Simulation summary

Task: estimate the DD-r²SCAN result for C on O's site next to Y on Hf's site in HfO2 [Pca21] (in its lowest form at each charge) (remark: the supercell may bias an open shell's anisotropy; not checked against measurements).
Answer: dE_f/dε for biaxial strain in the (001) plane, tension positive, q = 0 -409 meV/% and formation energy change per unit tensile strain under [100] uniaxial stress, defect charge 0 -142 meV/%